{"compound": "V6IrSi (110) surface", "space_group": "F4132", "method": "DFT-r2SCAN", "surface energy [J/m²]": 3.20}
{"compound": "MgPtIn", "space_group": "Pnma", "system": "(101) surface", "method": "DFT-r2SCAN", "surface energy [J/m²]": 0.99}
{"compound": "Mg6Ge2Si", "space_group": "Immm", "method": "DFT-HSE06", "calculated least direct gap [eV]": 0.78, "calculated band gap with spin-orbit coupling [eV]": 0.48}
{"compound": "InAl15Si8Se8", "space_group": "C2", "method": "r²SCANh", "formation energy [eV per atom]": -0.38}
{"compound": "YZr5N4", "space_group": "C2/m", "system": "neutral N vacancy, N-rich", "method": "DFT-r2SCAN", "formation energy [eV]": 4.16}
{"compound": "HfRuGe (10-11) surface", "space_group": "P-62m", "method": "DFT-r2SCAN", "surface energy [J/m²]": 2.16}
{"compound": "Hf3B4", "space_group": "Immm", "method": "DFT-r2SCAN", "shear modulus [GPa]": 203, "Young's modulus [GPa]": 468}
{"compound": "Bi4SeS5", "space_group": "C2/m", "system": "C in an interstitial position (C_i)", "method": "the study of a defect (r²SCAN+rVV10, against HSE06's band edges)", "defect's formation energy in mid-gap, under the growth that favours it [eV]": -0.07, "interstitial's formation energy in mid-gap, from its element [eV]": -0.07}
{"compound": "half-Heusler titanium nickel stannide", "method": "DFT-HSE06", "net magnetic moment [μB per atom]": 0.00}
{"compound": "Mg2CoV2O8", "space_group": "Cmce", "method": "r²SCAN+U", "remark": "the magnetic order is undecided", "net magnetic moment [μB per atom]": 0.23}
{"compound": "CoIr3", "space_group": "I4/mmm", "method": "DFT-r2SCAN", "density [g/cm³]": 19.47, "energy above competing phases [meV/atom]": 6, "cohesive energy [eV/atom]": 6.49, "states at Fermi level [per eV per atom]": 0.72}
{"compound": "PbGe2O6", "space_group": "P42/mnm", "method": "DFT-r2SCAN", "volume [Å³ per atom]": 10.8}
{"compound": "NaHoTe2 (10-14) surface", "space_group": "R-3m", "method": "band alignment in G0W0 (on r²SCAN's bands)", "remark": "about 1.8 eV less on a face of like energy; 4f levels left out", "ionisation energy by G0W0 [eV]": 5.83, "electron affinity by G0W0 at the most stable face [eV]": 3.40}
{"compound": "La17YSc6O36 (01-1) surface", "space_group": "P1", "method": "DFT-r2SCAN", "remark": "may be polar", "surface energy [J/m²]": 1.14}
{"compound": "Sc3SeS2", "space_group": "Immm", "method": "r²SCAN+rVV10", "net magnetic moment [μB per atom]": 0.00}
{"compound": "BeGeP2", "space_group": "I-42d", "method": "G0W0 with spin-orbit coupling", "calculated band gap [eV]": 1.78}